Computed values

amorphous InGaZnO4 with an amorphous Al2O3 overlayer, O atom (bonded to 1 Ga at 1.99 Å, 2 Zn at 2.03 to 2.04 Å and 1 Sn at 2.17 Å; bonded to the added Sn; 2.4 Å into the amorphous InGaZnO4 from the interface) at Sn on Ga's site with added H (charge +2; 2.0 Å into the amorphous InGaZnO4 from the interface) in a stack by r2SCAN ΔSCF on HSE06 geometries (remark: atoms' shifts narrowly missed their lab check; one small model of the interface; includes a wider rearrangement of the stack) -> E_B − ⟨E_B⟩ for O 1s (average taken inside the amorphous InGaZnO4 without the defect) 0.56 eV
a-In-Ga-O (cation ratio In:Ga = 2:1), O atom (bonded to 1 In and 2 Ga at 1.83 to 2.15 Å), defect-free quenched configuration #5 by LAK on r2SCAN geometries (remark: such values missed their lab check; a learned potential made the glass; the sign means little, as η is near 1) -> ¹⁷O C_Q -3.97 MHz
ordered Mg0.75Cd0.25Te in #215, point defect Cu_Cd, chemically ordered alloy by DD-RSH-CAM (remark: a charge may not be stable; this method missed its lab check on levels) -> zero-phonon line (ZPL) for electron capture at q = 0 1.78 eV, relaxation energy for electron capture in charge state 0 0.23 eV, mean phonon energy ħω for electron capture at q = 0 28 meV, lower bound on the electron–phonon coupling strength (Huang–Rhys S) for electron capture at defect charge 0 8.2, classical energy barrier to non-radiative electron capture by the defect in charge state 0 2.61 eV, PL band maximum ħω_max for radiative capture of a CBM electron in charge state 0 1.55 eV
Al-doped polar orthorhombic Hf0.75Zr0.25O2 (Pca2₁) with Al on 6.25% of cation sites and charge-compensating vacancies on 1.56% of O sites, stress-free cell, one SQS of composition Hf23Zr7Al2O63, uniform +P to -P reversal, polar ↔ spacer layers by GGA-PBEsol (remark: not checked against measurements) -> polarisation switching barrier 48.2 meV per formula unit, E_reversed − E_initial (dopants fixed in place) 22.4 meV per formula unit, spontaneous polarisation along c, taken as half the switched charge 45.1 μC cm⁻²
bilayer of α-In2Se3-type In2Te3 (fourfold side down) on α-In2Se3-type In2Te3 (fourfold side up) midway between AcBbA BaAcB and AcBbA CbBaC stacking, site order: bottom to top, uppercase = anion by LDA (remark: not checked against measurements) -> energy relative to AcBbA BaAcB stacking 21.55 meV per unit cell, interlayer distance between facing atomic planes 3.264 angstrom
alpha-quartz SiO2 in #154, (As_Si + Zr_Si) complex, net spin moment: 1 μB for charge 0, 0 μB for charge -1 by HSE (remark: one charge is never the lowest (negative U)) -> charge-state transition level (0/-1) referenced to the VBM 3.70 eV, charge-state transition level (0/-1) under the CBM 4.12 eV
gas-phase dissociative electron attachment e⁻ + BBr3(PMe3) → BBr3⁻ + PMe3 by CCSD(T)//ωB97X-D3(BJ) (remark: not checked against measurements) -> thermochemical reaction threshold ΔE(0 K) 0.64 eV
one Nb atom on free-standing monolayer 1H-MoS2 with Re in place of one Mo by rev-vdW-DF2 on r2SCAN+rVV10 geometries (remark: not checked against measurements; assumes that the spin changes freely) -> barrier to cross the sheet from its landing position 1.23 eV